First-principles data

HSE gives V_O with added N near the a-HfO2/a-InGa3Zn2O8 interface (distance from interface 1 into the amorphous HfO2: 5.8 Å) (remark: one site in one model; includes a wider rearrangement of the stack; this method missed its lab check) an E(+5/+4) − EV, with EV of amorphous InGa3Zn2O8 of 2.05 eV.